In$_{3}$NP$_{2}$ (P3m1), (11$\bar{2}$0) surface plane, 7.9 Å slab; PBEsol; EA 4.5 eV
SnBiSbTe$_{4}$ (R3m), isolated sheet, 2 layers thick; optB88-vdW (remark: doubtful); EA 4.3 eV
SnSi$_{2}$Ge$_{3}$ (Imm2), (010) surface plane, H-passivated thin film, t = 6.1 Å; PBEsol; EA 3.4 eV
In$_{3}$Al$_{2}$PAs$_{4}$ (R3m), (11$\bar{2}$0) surface plane, 4.2 Å slab; PBE; EA 3.6 eV